Relaxed structures from a DFT study of Si3Ge (P-4m2) with Al on 0.521% of the Si sites (1.9×10²⁰ cm⁻³); ordered alloy, periodic array of neutral dopants, site beside 2 Si and 2 Ge, at the undoped r2SCAN lattice

They can include metastable forms, forms that only their symmetry keeps from distorting, and reference structures, such as a clean host or a free molecule. Many lattices were held, and may come from another functional.

A doped cell (1 Al, 64 Ge and 191 Si atoms), relaxed in r2SCAN on the undoped crystal's lattice:
256
Lattice="0 15.5421 10.9852 15.5421 0 -10.9852 0 15.5421 -10.9852" pbc="T T T"
Si 13.604 13.607 -19.228
Si 13.578 15.546 -17.871
Ge 11.658 11.658 -16.478
Ge 11.65 15.528 -16.463
Si 11.656 9.714 -15.077
Si 7.771 13.598 -15.073
Si 11.649 13.592 -15.064
Si 7.77 17.485 -15.074
Si 11.654 17.485 -15.075
Si 11.649 21.378 -15.064
Si 9.714 9.713 -13.731
Si 13.599 9.716 -13.733
Si 5.827 13.6 -13.732
Si 9.709 13.593 -13.724
Si 13.6 13.599 -13.732
Si 9.713 17.485 -13.73
Si 13.599 17.485 -13.733
Si 13.6 21.37 -13.732
Si 13.601 7.773 -12.389
Si 9.711 11.653 -12.383
Si 13.601 11.658 -12.387
Si 5.823 15.543 -12.385
Si 9.712 15.54 -12.387
Si 13.599 15.542 -12.388
Si 9.712 19.429 -12.387
Si 13.599 19.428 -12.388
Si 13.601 23.312 -12.387
Ge 11.665 3.881 -10.985
Ge 7.774 7.772 -10.983
Ge 11.659 7.769 -10.985
Ge 3.883 11.659 -10.985
Ge 7.768 11.656 -10.983
Ge 11.657 11.656 -10.985
Ge 3.877 15.547 -10.985
Ge 7.77 15.544 -10.985
Ge 11.656 15.542 -10.985
Ge 7.77 19.426 -10.985
Ge 11.656 19.428 -10.985
Ge 11.657 23.314 -10.985
Si 11.634 1.943 -9.569
Si 7.773 5.827 -9.582
Si 11.659 5.825 -9.583
Si 3.884 9.715 -9.583
Si 7.771 9.714 -9.582
Si 11.658 9.712 -9.583
Si 0 13.592 -9.602
Si 3.883 13.603 -9.583
Si 7.769 13.601 -9.582
Si 11.656 13.599 -9.583
Al 0 17.485 -9.576
Si 3.908 17.485 -9.569
Si 7.786 17.485 -9.581
Si 11.663 17.485 -9.583
Si 3.883 21.367 -9.583
Si 7.769 21.369 -9.582
Si 11.656 21.371 -9.583
Si 7.771 25.256 -9.582
Si 11.658 25.257 -9.583
Si 11.659 29.145 -9.583
Si 13.543 1.943 -8.207
Si 5.829 5.828 -8.24
Si 9.716 5.827 -8.239
Si 13.604 5.821 -8.243
Si 1.942 9.715 -8.238
Si 5.829 9.716 -8.241
Si 9.713 9.712 -8.241
Si 13.6 9.712 -8.238
Si 1.938 13.607 -8.243
Si 5.826 13.601 -8.239
Si 9.713 13.599 -8.24
Si 13.599 13.599 -8.239
Si 1.999 17.485 -8.207
Si 5.85 17.485 -8.241
Si 9.724 17.485 -8.24
Si 13.603 17.485 -8.239
Si 5.826 21.369 -8.239
Si 9.713 21.37 -8.24
Si 13.599 21.37 -8.239
Si 9.713 25.258 -8.241
Si 13.6 25.257 -8.238
Si 9.713 3.885 -6.893
Si 13.578 3.882 -6.886
Si 5.832 7.774 -6.9
Si 9.714 7.77 -6.895
Si 13.6 7.765 -6.899
Si 1.942 11.663 -6.899
Si 5.828 11.657 -6.895
Si 9.71 11.654 -6.9
Si 13.598 11.655 -6.896
Si 1.964 15.546 -6.886
Si 5.829 15.542 -6.893
Si 9.716 15.543 -6.896
Si 13.6 15.542 -6.895
Si 1.964 19.424 -6.886
Si 5.829 19.427 -6.893
Si 9.716 19.427 -6.896
Si 13.6 19.428 -6.895
Si 5.828 23.312 -6.895
Si 9.71 23.316 -6.9
Si 13.598 23.314 -6.896
Si 9.714 27.2 -6.895
Si 13.6 27.205 -6.899
Ge 7.769 -0.001 -5.491
Ge 3.885 3.886 -5.491
Ge 7.769 3.887 -5.491
Ge 11.65 3.899 -5.477
Ge 0 7.772 -5.494
Ge 3.891 7.775 -5.5
Ge 7.771 7.771 -5.493
Ge 11.658 7.77 -5.493
Ge 0 11.66 -5.494
Ge 3.885 11.658 -5.493
Ge 7.771 11.656 -5.493
Ge 11.651 11.652 -5.5
Ge 0 15.546 -5.504
Ge 3.893 15.528 -5.477
Ge 7.774 15.541 -5.491
Ge 11.657 15.542 -5.491
Ge 0 19.424 -5.504
Ge 3.893 19.441 -5.477
Ge 7.774 19.429 -5.491
Ge 11.657 19.428 -5.491
Ge 3.885 23.312 -5.493
Ge 7.771 23.313 -5.493
Ge 11.651 23.318 -5.5
Ge 7.771 27.199 -5.493
Si 3.881 1.943 -4.087
Si 0 5.83 -4.09
Si 3.891 5.836 -4.099
Si 7.771 5.83 -4.088
Si 0 9.715 -4.091
Si 3.886 9.714 -4.092
Si 7.771 9.714 -4.09
Si 11.656 9.714 -4.092
Si 0 13.605 -4.094
Si 3.893 13.592 -4.078
Si 7.772 13.598 -4.088
Si 11.651 13.592 -4.099
Si 0 17.485 -4.093
Si 3.888 17.485 -4.09
Si 7.773 17.485 -4.089
Si 11.661 17.485 -4.087
Si 0 21.365 -4.094
Si 3.893 21.378 -4.078
Si 7.772 21.372 -4.088
Si 11.651 21.378 -4.099
Si 0 25.254 -4.091
Si 3.886 25.256 -4.092
Si 7.771 25.256 -4.09
Si 3.891 29.134 -4.099
Si 1.954 5.835 -2.759
Si 13.588 13.592 -2.759
Si 13.588 21.377 -2.759
Si 1.941 1.943 -2.739
Si 5.826 1.943 -2.745
Si 5.827 5.827 -2.746
Si 9.709 5.834 -2.739
Si 1.943 9.716 -2.747
Si 5.828 9.713 -2.746
Si 9.714 9.714 -2.746
Si 13.599 9.712 -2.747
Si 1.942 13.599 -2.747
Si 5.833 13.593 -2.739
Si 9.715 13.6 -2.746
Si 1.943 17.485 -2.748
Si 5.83 17.485 -2.745
Si 9.716 17.485 -2.745
Si 13.602 17.485 -2.739
Si 1.942 21.37 -2.747
Si 5.833 21.376 -2.739
Si 9.715 21.37 -2.746
Si 1.943 25.254 -2.747
Si 5.828 25.257 -2.746
Si 1.936 3.904 -1.413
Si 5.823 3.885 -1.4
Si 1.941 7.773 -1.404
Si 5.827 7.77 -1.402
Si 9.711 7.775 -1.397
Si 1.941 11.658 -1.402
Si 5.832 11.653 -1.397
Si 9.715 11.657 -1.402
Si 13.601 11.655 -1.404
Si 1.943 15.542 -1.403
Si 5.83 15.541 -1.402
Si 9.719 15.543 -1.4
Si 13.606 15.524 -1.413
Si 1.943 19.428 -1.403
Si 5.83 19.429 -1.402
Si 9.719 19.427 -1.4
Si 13.606 19.446 -1.413
Si 1.941 23.312 -1.402
Si 5.832 23.317 -1.397
Si 9.715 23.312 -1.402
Si 1.941 27.197 -1.404
Si 5.827 27.2 -1.402
Ge 0 3.913 -0.026
Ge 3.877 3.881 0
Ge 0 7.787 0.004
Ge 3.883 7.769 0
Ge 7.768 7.772 0.003
Ge 0 11.664 0.002
Ge 3.885 11.656 0
Ge 7.774 11.656 0.003
Ge 11.659 11.659 0
Ge 0 15.544 0
Ge 3.886 15.542 0
Ge 7.772 15.544 0
Ge 11.665 15.547 0
Ge 0 19.426 0
Ge 3.886 19.428 0
Ge 7.772 19.426 0
Ge 0 23.305 0.002
Ge 3.885 23.314 0
Ge 0 27.182 0.004
Si 0 5.836 1.383
Si 0 9.725 1.403
Si 3.884 9.712 1.402
Si 0 13.605 1.403
Si 3.886 13.599 1.403
Si 7.773 13.601 1.403
Si 0 17.485 1.402
Si 3.879 17.485 1.402
Si 7.756 17.485 1.404
Si 0 21.365 1.403
Si 3.886 21.371 1.403
Si 0 25.244 1.403
Si 1.938 5.821 2.743
Si 1.942 9.712 2.747
Si 5.829 9.712 2.744
Si 1.943 13.599 2.747
Si 5.829 13.599 2.746
Si 9.716 13.601 2.746
Si 1.939 17.485 2.747
Si 5.818 17.485 2.745
Si 9.692 17.485 2.744
Si 1.943 21.37 2.747
Si 1.942 7.765 4.086
Si 1.944 11.655 4.09
Si 5.832 11.654 4.085
Si 1.942 15.542 4.09
Si 5.826 15.543 4.09
Si 9.713 15.542 4.093
Si 1.942 19.428 4.09
Si 5.826 19.427 4.09
Si 1.944 23.314 4.09
Ge 0 7.768 5.491
Ge 0 11.656 5.491
Ge 3.891 11.652 5.486
Ge 0 15.543 5.494
Ge 3.885 15.542 5.494
Ge 0 19.427 5.494
Si 0 13.598 6.895
Si 0 17.485 6.898
Si 1.954 13.592 8.226
Si 1.936 15.524 9.572
Ge 0 15.515 10.96

A doped cell (1 Al, 64 Ge and 191 Si atoms), relaxed in r2SCAN on the undoped crystal's lattice:
256
Lattice="0 15.5421 10.9852 15.5421 0 -10.9852 0 15.5421 -10.9852" pbc="T T T"
Si 13.601 13.601 -19.224
Si 13.605 15.546 -17.883
Ge 11.657 11.657 -16.478
Ge 11.661 15.543 -16.481
Si 11.656 9.715 -15.076
Si 7.775 13.593 -15.082
Si 11.657 13.6 -15.075
Si 15.53 13.591 -15.061
Si 7.772 17.485 -15.077
Si 11.658 17.485 -15.076
Si 11.657 21.369 -15.075
Si 15.53 21.378 -15.061
Si 9.714 9.714 -13.732
Si 13.598 9.714 -13.73
Si 9.714 13.598 -13.734
Si 13.593 13.592 -13.721
Si 9.715 17.485 -13.732
Si 13.603 17.485 -13.735
Si 13.593 21.378 -13.721
Si 13.6 7.77 -12.388
Si 9.713 11.656 -12.388
Si 13.593 11.653 -12.381
Si 5.836 15.53 -12.403
Si 9.716 15.541 -12.389
Si 13.599 15.542 -12.389
Si 9.716 19.429 -12.389
Si 13.599 19.428 -12.389
Si 13.593 23.317 -12.381
Ge 15.522 3.883 -10.996
Ge 7.775 7.774 -10.98
Ge 11.657 7.77 -10.985
Ge 3.885 11.661 -10.982
Ge 7.77 11.657 -10.985
Ge 11.652 11.653 -10.98
Ge 15.54 11.656 -10.985
Ge 3.906 15.544 -10.996
Ge 7.772 15.543 -10.987
Ge 11.658 15.543 -10.985
Ge 3.906 19.425 -10.996
Ge 7.772 19.426 -10.987
Ge 11.658 19.427 -10.985
Ge 11.652 23.316 -10.98
Ge 15.54 23.313 -10.985
Si 11.633 1.943 -9.579
Si 15.491 1.943 -9.61
Si 7.772 5.828 -9.582
Si 11.658 5.827 -9.583
Si 3.885 9.714 -9.583
Si 7.772 9.716 -9.58
Si 11.656 9.711 -9.58
Si 0.004 13.605 -9.58
Si 3.882 13.605 -9.58
Si 7.769 13.601 -9.583
Si 11.656 13.6 -9.582
Si 3.937 17.485 -9.61
Si 7.795 17.485 -9.579
Si 11.668 17.485 -9.581
Si 3.882 21.365 -9.58
Si 7.769 21.369 -9.583
Si 11.656 21.37 -9.582
Si 7.772 25.253 -9.58
Si 11.656 25.258 -9.58
Si 11.658 29.143 -9.583
Si 13.577 1.943 -8.255
Si 5.851 17.485 -8.255
Si 5.828 5.828 -8.239
Si 9.715 5.827 -8.239
Si 13.601 5.826 -8.239
Si 5.827 9.715 -8.239
Si 9.714 9.714 -8.239
Si 13.6 9.713 -8.239
Si 1.943 13.577 -8.223
Si 5.826 13.601 -8.239
Si 9.713 13.601 -8.239
Si 13.599 13.599 -8.239
Al 1.943 17.485 -8.239
Si 9.731 17.485 -8.239
Si 13.607 17.485 -8.238
Si 5.826 21.368 -8.239
Si 9.713 21.369 -8.239
Si 13.599 21.371 -8.239
Si 9.714 25.256 -8.239
Si 13.6 25.257 -8.239
Si 9.714 3.885 -6.895
Si 13.605 3.882 -6.897
Si 5.828 7.772 -6.896
Si 9.716 7.772 -6.898
Si 13.601 7.769 -6.895
Si 1.943 11.633 -6.899
Si 5.827 11.658 -6.895
Si 9.711 11.656 -6.898
Si 13.6 11.656 -6.896
Si 1.943 15.491 -6.868
Si 5.822 15.546 -6.897
Si 9.714 15.543 -6.895
Si 13.6 15.542 -6.895
Si 5.822 19.424 -6.897
Si 9.714 19.427 -6.895
Si 13.6 19.428 -6.895
Si 1.943 19.479 -6.868
Si 5.827 23.312 -6.895
Si 9.711 23.314 -6.898
Si 13.6 23.314 -6.896
Si 9.716 27.198 -6.898
Si 13.601 27.2 -6.895
Ge 7.771 -0.002 -5.493
Ge 3.885 3.885 -5.492
Ge 7.771 3.887 -5.493
Ge 11.661 3.885 -5.495
Ge 0.001 7.769 -5.493
Ge 3.885 7.769 -5.493
Ge 7.774 7.775 -5.498
Ge 11.657 7.77 -5.493
Ge 0.001 11.655 -5.491
Ge 3.884 11.655 -5.491
Ge 7.77 11.657 -5.493
Ge 11.653 11.652 -5.498
Ge 0.002 15.522 -5.482
Ge 3.883 15.522 -5.482
Ge 7.767 15.543 -5.495
Ge 11.656 15.54 -5.493
Ge 0.002 19.448 -5.482
Ge 3.883 19.448 -5.482
Ge 7.767 19.427 -5.495
Ge 11.656 19.429 -5.493
Ge 3.884 23.314 -5.491
Ge 7.77 23.312 -5.493
Ge 11.653 23.317 -5.498
Ge 7.774 27.194 -5.498
Si 3.885 1.943 -4.088
Si 0 5.828 -4.089
Si 3.886 5.828 -4.089
Si 7.775 5.835 -4.097
Si -0.001 9.712 -4.089
Si 3.887 9.712 -4.089
Si 7.771 9.715 -4.09
Si 11.656 9.713 -4.09
Si 3.897 13.591 -4.075
Si 7.77 13.6 -4.09
Si 11.653 13.593 -4.097
Si 0.002 17.485 -4.099
Si 3.884 17.485 -4.099
Si 7.769 17.485 -4.091
Si 11.655 17.485 -4.092
Si 3.897 21.378 -4.075
Si 7.77 21.369 -4.09
Si 11.653 21.377 -4.097
Si -0.001 25.258 -4.089
Si 3.887 25.258 -4.089
Si 7.771 25.255 -4.09
Si 3.886 29.141 -4.089
Si 5.836 5.835 -2.756
Si 13.592 13.593 -2.756
Si 1.943 17.485 -2.751
Si 13.592 21.377 -2.756
Si 5.836 29.135 -2.756
Si 1.943 1.943 -2.742
Si 5.83 1.943 -2.748
Si 1.943 5.824 -2.743
Si 9.714 5.83 -2.748
Si 1.943 9.713 -2.746
Si 5.83 9.714 -2.744
Si 9.714 9.714 -2.746
Si 13.598 9.714 -2.744
Si 1.943 13.597 -2.745
Si 5.835 13.592 -2.736
Si 9.714 13.598 -2.748
Si 5.824 17.485 -2.75
Si 9.713 17.485 -2.747
Si 13.597 17.485 -2.748
Si 1.943 21.372 -2.745
Si 5.835 21.378 -2.736
Si 9.714 21.372 -2.748
Si 1.943 25.257 -2.746
Si 5.83 25.256 -2.744
Si 1.943 3.884 -1.393
Si 5.836 3.897 -1.417
Si 1.943 7.769 -1.401
Si 5.827 7.77 -1.403
Si 9.713 7.771 -1.402
Si 1.943 11.655 -1.401
Si 5.835 11.653 -1.396
Si 9.715 11.656 -1.402
Si 13.6 11.657 -1.403
Si 1.943 15.543 -1.405
Si 5.828 15.542 -1.404
Si 9.712 15.541 -1.404
Si 13.591 15.53 -1.417
Si 1.943 19.427 -1.405
Si 5.828 19.428 -1.404
Si 9.712 19.429 -1.404
Si 13.591 19.44 -1.417
Si 1.943 23.315 -1.401
Si 5.835 23.317 -1.396
Si 9.715 23.313 -1.402
Si 1.943 27.2 -1.401
Si 5.827 27.199 -1.403
Ge 0 7.767 0.003
Ge 3.885 7.767 0.003
Ge 7.77 7.77 0
Ge 3.887 11.656 0
Ge 7.775 11.653 0.005
Ge 11.657 11.657 0
Ge 0 15.542 -0.001
Ge 3.885 15.542 -0.001
Ge 7.769 15.543 0.001
Ge 11.655 15.543 -0.001
Ge 15.522 15.544 -0.011
Ge 0 19.427 -0.001
Ge 3.885 19.427 -0.001
Ge 7.769 19.427 0.001
Ge 11.655 19.426 -0.001
Ge 3.887 23.313 0
Ge 0 27.203 0.003
Si 0.004 5.822 1.405
Si 0.001 9.714 1.402
Si 3.885 9.714 1.402
Si 0 13.6 1.402
Si 3.886 13.6 1.402
Si 7.772 13.6 1.403
Si 0.003 17.485 1.402
Si 3.882 17.485 1.402
Si 7.76 17.485 1.404
Si 0 21.37 1.402
Si 3.886 21.37 1.402
Si 0.001 25.256 1.402
Si 1.943 9.731 2.747
Si 5.827 9.713 2.747
Si 1.943 13.607 2.746
Si 5.828 13.599 2.746
Si 9.715 13.6 2.746
Si 1.943 17.485 2.746
Si 5.821 17.485 2.747
Si 9.697 17.485 2.746
Si 1.943 21.363 2.746
Si 1.943 25.239 2.747
Si 1.943 5.851 2.762
Si 1.943 7.795 4.087
Si 1.943 11.668 4.088
Si 5.828 11.656 4.089
Si 1.943 15.546 4.091
Si 5.828 15.542 4.09
Si 9.714 15.543 4.09
Si 1.943 19.424 4.091
Si 5.828 19.428 4.09
Si 1.943 23.302 4.088
Ge 0.001 7.772 5.494
Ge 0.001 11.658 5.492
Ge 3.885 11.658 5.492
Ge 0 15.542 5.494
Ge 3.885 15.542 5.494
Ge 0 19.428 5.494
Si 0 13.599 6.897
Si 0.001 17.485 6.897
Si 1.943 13.603 8.243
Si 1.943 15.544 9.592
